First-principles data

crystal	space group	method	result
V2CuAl3	P63/mmc, no. 194	DFT (r2SCAN)	field gradient Vzz (V) -2.70 ×10²¹ V/m²; field gradient's asymmetry (V) 0.00; quadrupole coupling size (V) 3.39 MHz; highest NQR line (V) 0.726 MHz; field gradient Vzz (Cu) 1.58 ×10²¹ V/m²; field gradient's asymmetry (Cu) 0.00
Zn5Al3	R-3m	DFT (r2SCAN)	field gradient Vzz (Al) 0.62 ×10²¹ V/m²; field gradient's asymmetry (Al) 0.66; quadrupole coupling size (Al) 2.20 MHz; highest NQR line (Al) 0.617 MHz
Sr2TaNbO6	Fm-3m, no. 225	DFT (r2SCAN)	field gradient Vzz (Sr) 0.00 ×10²¹ V/m²; field gradient Vzz (Ta) 0.00 ×10²¹ V/m²; field gradient Vzz (Nb) 0.00 ×10²¹ V/m²; field gradient Vzz (O) -0.16 ×10²¹ V/m²; field gradient's asymmetry (O) 0.00; quadrupole coupling size (O) 0.102 MHz
C17H17N3Zn	C2/c, no. 15	r2SCAN+rVV10	field gradient Vzz (Zn) -14.6 ×10²¹ V/m²; field gradient's asymmetry (Zn) 0.30; quadrupole coupling size (Zn) 43.2 MHz; highest NQR line (Zn) 12.7 MHz
BaRhH3	C2221, no. 20	DFT (r2SCAN)	field gradient Vzz (Ba) -7.74 ×10²¹ V/m²; field gradient's asymmetry (Ba) 0.10; quadrupole coupling size (Ba) 44.2 MHz; highest NQR line (Ba) 22.1 MHz; field gradient Vzz (Rh) 11.5 ×10²¹ V/m²; field gradient's asymmetry (Rh) 0.22
BaSn(AsO4)2	P-3, no. 147	DFT (r2SCAN)	field gradient Vzz (As) -6.68 ×10²¹ V/m²; field gradient's asymmetry (As) 0.00; quadrupole coupling size (As) 50.2 MHz; highest NQR line (As) 25.1 MHz
GdY2Mg3ZnTl2	Amm2, no. 38	DFT (r2SCAN)	field gradient Vzz (Gd) 9.20 ×10²¹ V/m²; field gradient's asymmetry (Gd) 0.86; quadrupole coupling size (Gd) 283 MHz; highest NQR line (Gd) 158 MHz; field gradient Vzz (Y) 4.61 ×10²¹ V/m²; field gradient's asymmetry (Y) 0.97
SrNiZn2	Cmcm, no. 63	DFT (r2SCAN)	field gradient Vzz (Sr) -6.34 ×10²¹ V/m²; field gradient's asymmetry (Sr) 1; quadrupole coupling size (Sr) 46.8 MHz; highest NQR line (Sr) 7.13 MHz; field gradient Vzz (Ni) 2.60 ×10²¹ V/m²; field gradient's asymmetry (Ni) 0.09
Sc2MgAu4Al	R-3m, no. 166	DFT (r2SCAN)	field gradient Vzz (Sc) 0.42 ×10²¹ V/m²; field gradient's asymmetry (Sc) 0.00; quadrupole coupling size (Sc) 2.22 MHz; highest NQR line (Sc) 0.476 MHz; field gradient Vzz (Mg) -0.40 ×10²¹ V/m²; field gradient's asymmetry (Mg) 0.00
Ca3Pd	Pnma, no. 62	DFT (r2SCAN)	field gradient Vzz (Pd) 5.21 ×10²¹ V/m²; field gradient's asymmetry (Pd) 0.39; quadrupole coupling size (Pd) 83.1 MHz; highest NQR line (Pd) 24.2 MHz
Ca2Ag3Sn4	Fmmm	DFT (r2SCAN)	field gradient Vzz (Ca) -0.73 ×10²¹ V/m²; field gradient's asymmetry (Ca) 0.84; quadrupole coupling size (Ca) 0.722 MHz; highest NQR line (Ca) 0.143 MHz; field gradient Vzz (Sn) -8.07 ×10²¹ V/m²; field gradient's asymmetry (Sn) 0.36
Zr3RhPd2Zn3	P-62m, no. 189	DFT (r2SCAN)	field gradient Vzz (Zr) -2.34 ×10²¹ V/m²; field gradient's asymmetry (Zr) 0.68; quadrupole coupling size (Zr) 9.95 MHz; highest NQR line (Zr) 2.77 MHz; field gradient Vzz (Rh) 7.28 ×10²¹ V/m²; field gradient's asymmetry (Rh) 0.00
FrLaZnSe3	Cmcm, no. 63	r2SCAN+rVV10	field gradient Vzz (Fr) 9.85 ×10²¹ V/m²; field gradient's asymmetry (Fr) 0.83; field gradient Vzz (La) 5.21 ×10²¹ V/m²; field gradient's asymmetry (La) 0.13; quadrupole coupling size (La) 25.9 MHz; highest NQR line (La) 5.55 MHz
BaRhGa2	Cmcm, no. 63	DFT (r2SCAN)	field gradient Vzz (Ga) 8.45 ×10²¹ V/m²; field gradient's asymmetry (Ga) 0.13; quadrupole coupling size (Ga) 34.9 MHz; highest NQR line (Ga) 17.5 MHz
C8H18BrNO2SZn	P-1, no. 2	r2SCAN+rVV10	field gradient Vzz (Br) 19.7 ×10²¹ V/m²; field gradient's asymmetry (Br) 0.02; quadrupole coupling size (Br) 147 MHz; highest NQR line (Br) 73.6 MHz
CaNiTi(PO4)3	R3c, no. 161	r2SCAN+U	field gradient Vzz (Ca) -5.36 ×10²¹ V/m²; field gradient's asymmetry (Ca) 0.00; quadrupole coupling size (Ca) 5.29 MHz; highest NQR line (Ca) 1.13 MHz; field gradient Vzz (Ni) 0.26 ×10²¹ V/m²; field gradient's asymmetry (Ni) 0.00
V5Zn2	I4/mmm, no. 139	DFT (r2SCAN)	field gradient Vzz (Zn) -2.89 ×10²¹ V/m²; field gradient's asymmetry (Zn) 0.15; quadrupole coupling size (Zn) 8.52 MHz; highest NQR line (Zn) 2.54 MHz
C8H2Mn2O6	R-3, no. 148	r2SCAN+rVV10	field gradient Vzz (Mn) 8.29 ×10²¹ V/m²; field gradient's asymmetry (Mn) 0.25; quadrupole coupling size (Mn) 66.1 MHz; highest NQR line (Mn) 19.6 MHz; field gradient Vzz (H) 2.87 ×10²¹ V/m²; field gradient's asymmetry (H) 0.06
NaAc2NbO6	P21/c, no. 14	DFT (r2SCAN)	field gradient Vzz (Nb) 1.87 ×10²¹ V/m²; field gradient's asymmetry (Nb) 0.67; quadrupole coupling size (Nb) 14.5 MHz; highest NQR line (Nb) 2.32 MHz
TlAuSe	Imma	r2SCAN+rVV10	field gradient Vzz (Tl) -15.3 ×10²¹ V/m²; field gradient's asymmetry (Tl) 0.61; field gradient Vzz (Se) -23.1 ×10²¹ V/m²; field gradient's asymmetry (Se) 0.06
Li2AgSnF8	Cmmm, no. 65	DFT (r2SCAN)	field gradient Vzz (Li) 0.057 ×10²¹ V/m²; field gradient's asymmetry (Li) 0.77; quadrupole coupling size (Li) 0.056 MHz; highest NQR line (Li) 0.030 MHz; field gradient Vzz (Ag) 13.8 ×10²¹ V/m²; field gradient's asymmetry (Ag) 0.31
Ba2LaPaS6	P21/c, no. 14	r2SCAN+rVV10	field gradient Vzz (Ba) -5.24 ×10²¹ V/m²; field gradient's asymmetry (Ba) 0.26; quadrupole coupling size (Ba) 29.9 MHz; highest NQR line (Ba) 15.1 MHz; field gradient Vzz (La) -1.79 ×10²¹ V/m²; field gradient's asymmetry (La) 0.87
C2H5AgN2O5	P21/c, no. 14	r2SCAN+rVV10	field gradient Vzz (Ag) -10.7 ×10²¹ V/m²; field gradient's asymmetry (Ag) 0.51
MgGeF6	P312, no. 149	DFT (r2SCAN)	field gradient Vzz (Mg) -0.42 ×10²¹ V/m²; field gradient's asymmetry (Mg) 0.00; quadrupole coupling size (Mg) 2.01 MHz; highest NQR line (Mg) 0.604 MHz; field gradient Vzz (Ge) -0.97 ×10²¹ V/m²; field gradient's asymmetry (Ge) 0.00